Calculated properties

Within HSE06, UAc2Cs2Se6 (C2/m, #12) is found to have a calculated electronic band gap of 2.53 eV.
Within HSE06, CsCrCl3 (C2/c) is found to have a calculated electronic band gap of 3.29 eV.
NpScSr2S6 (P2_1/c, #14) was studied in r2SCAN, where its calculated electronic band gap equals 0.65 eV.
Ag2CuMg (I-4m2, #119) was studied in r2SCAN, where its calculated electronic band gap equals 0.00 eV.
CaAgNaF4 (Imma, #74) was studied in HSE06, where its calculated electronic band gap equals 4.47 eV.
neodymium dititanate (Nd2Ti2O7) (P2_1, #4) was studied in HSE06 (remark: 4f levels left out), where its calculated electronic band gap equals 4.55 eV.
Rb2IrO2F4 (C2/m) was studied in r2SCAN, where its calculated electronic band gap equals 0.37 eV.
Within HSE06, CuAg5S3 (C2/m, #12) is found to have a calculated electronic band gap of 0.60 eV.
Within HSE06, Ga3MnNa3O8 (R-3m, #166) is found to have a calculated electronic band gap of 4.14 eV.
VNbO4 (C2/m, #12) was studied in HSE06, where its calculated electronic band gap equals 2.88 eV.
Within HSE06, C6H3OP (Pnma) is found to have a calculated electronic band gap of 4.75 eV.
Within HSE06, PdBiF6 (Fm-3m, #225) is found to have a calculated electronic band gap of 0.00 eV.
Within HSE06, UPaCs2Se4 (P2/m, #10) is found to have a calculated electronic band gap of 0.00 eV.
Within HSE06, In4NaI5 (I4/m, #87) is found to have a calculated electronic band gap of 2.10 eV.
Within HSE06, NH4AlBr4 (I4_1/a, #88) is found to have a calculated electronic band gap of 5.25 eV.
Within r2SCAN, RuMnNb2 (Fm-3m, #225) is found to have a calculated electronic band gap of 0.00 eV.
Within HSE06, Ag(C6H4N2)2(NO3) (C2, #5) is found to have a calculated electronic band gap of 3.12 eV.
KScSe2O8 (C2/m, #12) was studied in HSE06, where its calculated electronic band gap equals 5.79 eV.
Fe2OF3 (Cm, #8) was studied in HSE06, where its calculated electronic band gap equals 1.56 eV.
Within HSE06, K2Co(CO3)2·4H2O (P2_1/c, #14) is found to have a calculated electronic band gap of 5.00 eV.
C14H10BrN3 (Cc, #9) was studied in HSE06, where its calculated electronic band gap equals 2.80 eV.
Within HSE06, GaCo2Ta2Sb (I-42d, #122) is found to have a calculated electronic band gap of 1.43 eV.
Within r²SCAN+rVV10, ordered Hg0.5Zn0.5Se (P-4m2, #115) is found to have a calculated electronic band gap of 0.36 eV.
Within HSE06, IrSnGaS2 (Cm, #8) is found to have a calculated electronic band gap of 1.39 eV.